Computed values

Q: What does r²SCAN, on the structure from HSEsol give for cubic Ga4 S4 Sn1 (Pa$\bar{3}$, #205)?
A: The high-frequency dielectric constant calculated with r2SCAN is 7.53.

Task: estimate the r²SCAN+rVV10 result for triclinic Bi1 O6 Pb1 Y1 Zr1 (P$\bar{1}$, #2).
Answer: mass per unit volume 7.44 g/cm³, energy relative to competing phases 49 meV per atom and energy of cohesion 5.96 eV per atom